Simulation summary

cubic rocksalt (B1) AlN with strontium and titanium substituting 4.17% and 4.17% of the cations, respectively, cell and ions relaxed to zero stress, single Al<sub>44</sub>Sr<sub>2</sub>Ti<sub>2</sub>N<sub>48</sub> SQS cell | DFT (LDA) (remark: not checked against measurements) | lattice constant a 4.083 Å
bixbyite In2O3 (space group Ia-3), Si on In's site next to Zn on In's site, charge +1, spin 1/2, on the In site with 6 O at a mean 2.19 Å and the In site with 6 O at a mean 2.19 Å, about C1 symmetry, nucleus: In with 6 O at 2.12 to 2.33 Å, 2.12 Å from the atom with the most spin | r²SCAN on HSE06 geometries (remark: a lower, rearranged state exists; the isotropic part lacks core polarization) | isotropic ¹¹⁵In hyperfine coupling a -120 MHz | axial ¹¹⁵In hyperfine coupling b (A∥ = a + 2b) -3.72 MHz
cubic cadmium telluride, Ru substitutional on Cd (Ru<sub>Cd</sub>) | r²SCAN+rVV10 (remark: the spin is unsure) | unpaired electrons (charge +2) 0.0 | unpaired electrons (charge +1) 1 | unpaired electrons (charge 0) 2 | unpaired electrons (charge -1) 3 | local moment on the Ru atom (charge +1, in its PAW sphere) 0.71 μB | local moment on the Ru atom (charge 0, in its PAW sphere) 1.48 μB
(100) silicon with a 2×1 dimer reconstruction and every dimer atom singly F-terminated, etch step (*Si)SnF3 → *SiF + SnF2(g) (SnF2 leaving; once the site has reacted with 2 F2; Sn in place of the reacting Si atom), supercell cross-section 1.18 nm² | r²SCAN+rVV10 (remark: not checked against measurements; may include the relief of strain in an etched pit) | reaction energy (to the adsorbed products, before desorption) -0.76 eV
monoclinic HfO2 (space group P21/c), F on O's site next to Zr on Hf's site, charge 0, spin 1/2, on the O site with 3 Hf at a mean 2.08 Å, about C1 symmetry, nucleus: Hf with 7 O at 2.06 to 2.24 Å, 3.36 Å from the atom with the most spin | PBEsol on HSE06 geometries | net spin on the atom (in its Voronoi cell) 0.076 electrons
adsorbate-free Ir(111) surface, ordered monolayer of the carboxylic acid C12H25NO2 (R-COOH → RCOO* + ½ H2, R = 11-aminoundecyl), 5.24 molecules per square nanometre, with 1 in the computational cell | BEEF-vdW on rev-vdW-DF2 geometries (remark: not checked against measurements; a thicker slab probably binds a little more strongly) | reaction energy per molecule (from the uncoated surface and the gas, negative if favourable) -1.00 eV
SnS-type SiS monolayer, uniform switching path, fixed lattice constants | HSE06 on r²SCAN+rVV10 geometries (remark: not checked against measurements; not at this method's own saddle) | switching barrier 980.44 meV per 4-atom cell
H2 adsorbed on Si-terminated Mo3Si(110) precovered with 14.8 Si per nm², 1.35 nm² cell | rev-vdW-DF2 (remark: the layer has a lower arrangement that the search missed) | H-H bond length within the adsorbate 0.75 Å